{"formula": "ordered Rb0.5Na0.5F", "sg": "P4/mmm, no. 123", "xc": "PET-MAD-S 1.6 (machine-learned potential)", "isotropic shear modulus μ (Hill approximation) [GPa]": 18.43, "Hill-averaged Young's modulus [GPa]": 47.18, "elastic modulus C11 [GPa]": 59.60, "elastic modulus C12 [GPa]": 32.87, "elastic modulus C13 [GPa]": 14.35, "elastic modulus C33 [GPa]": 79.20}
{"formula": "Al2Ga2O8Si", "sg": "Cm, no. 8", "xc": "PBE", "V/N [Å³/atom]": 10.4}